Calculated properties

- triclinic C3H7PO2 (No. 2), at 3 GPa: rVV10 atomic volume 8.5 Å³/atom
- orthorhombic MnCo2Pt5 (No. 65): SevenNet-0 (machine-learned potential) (remark: without LO-TO splitting) ω_max(Γ) 185 1/cm
- orthorhombic Pb2Cd2S3Te (No. 38): HSE06 atomic volume 30.8 Å³/atom
- cubic Nb3W5 (No. 229), -3.6% biaxial strain in the (001) plane: PET-OMat-S (machine-learned potential) E_strain 60.59 meV/atom, half-trace of the in-plane stress tensor (compression negative) -17.03 GPa
- tetragonal CaCoNiGe2 (No. 119), -1% biaxial strain in the (001) plane: MGGAC calculated Eg 0.00 eV
- hexagonal Zr2FeSi3 (No. 194): PBEsol+DMFT largest long-lived d-shell local moment in the paramagnetic state 0.351 Bohr magnetons, largest instantaneous d-shell magnetic moment 1.704 Bohr magnetons, quasiparticle mass renormalization 1.220
- orthorhombic CoAu3In3Sn (No. 25), spins alternating (010) planes: PBEsol DOS within ~0.4 eV of EF 0.562 states/eV per atom, largest local magnetic moment (spin contribution) 0.638 Bohr magnetons, total energy with respect to the ferromagnetically initialised solution 3.05 meV per Co atom
- monoclinic Au4Ga4TeSe7 (No. 6): r2SCAN electron effective mass m* 0.46 m_0
- orthorhombic Na2CoS2 (No. 72): HSE06 (remark: doubtful: it relaxed to a cell whose proportions differ from the given one's by over 8%) magnetization M 0.60 μB per atom
- tetragonal Si (No. 139): r2SCAN (remark: doubtful) mean Fermi velocity ⟨vF⟩ 18.25 10⁵ m/s
- orthorhombic V2WSi6 (No. 21), +2% uniaxial strain along [001]: LDA DOS within ~0.2 eV of EF 0.520 states/eV per atom
- orthorhombic ordered Ta0.75Nb0.25C (No. 42): PBEsol atomic volume 11.3 Å³/atom
- WReSeS3, ultrathin sheet, +2% uniaxial strain along a shortest lattice vector, other dimensions held: PBEsol DOS within ~0.2 eV of EF 0.511 states/eV per atom, E_strain 3.395 meV/atom, 2D uniaxial stress σ (positive in tension) 1.865 N/m
- triclinic CaGe2O5, +3% biaxial strain in the (010) plane: HSE06 calculated Eg (direct) 4.122 eV, E_strain 17.11 meV/atom, half-trace of the in-plane stress tensor (compression negative) 8.036 GPa
- Y3AgPd2Si2Ge (Amm2), +3% uniaxial strain along [100], other dimensions held: BLYP DOS within ~0.2 eV of EF 0.591 states/eV per atom
- orthorhombic ZrRuSi (No. 62): HSE06 formation enthalpy -1.11 eV per atom
- triclinic C12H12N2Te2 (No. 2), at 2 GPa: HSE06+D3(BJ) (remark: doubtful: the cell isn't fully relaxed) electron effective mass m* 0.85 m_0
- SrTaNO2 (P4mm): r2SCAN formation enthalpy -2.63 eV per atom
- hexagonal Co2Sn3 (No. 194): LDA DOS within ~0.2 eV of EF 0.793 states/eV per atom
- tetragonal InGa2AlSb4 (No. 111): SOGGA11 (remark: doubtful: the gap is so narrow that the bands may be inverted) directionally averaged hole effective mass (harmonic mean) 0.073 m_0
- Sc3GeN2 (P63/mmc), at 6 GPa: r2SCAN lattice parameter along the a axis 3.187 Å, lattice parameter c 18.50 Å, calculated density 4.808 g/cm^3, average nearest-neighbor distance 2.298 Å, smallest first-neighbour distance of germanium 2.824 Å, longest Ge–X distance (X = first-shell neighbor) 3.187 Å
- tetragonal BaCuTe2 (No. 129), -0.5% biaxial strain in the (001) plane: r2SCAN atomic volume 30.9 Å³/atom
- CaLa2Ag6 (P6/mmm): PET-OMat-S (machine-learned potential) B0 46 GPa
- triclinic Cd2SnSiAs2Sb2 (No. 1): r2SCAN (remark: doubtful: the gap is so narrow that the bands may be inverted) electron effective mass m* 0.03 m_0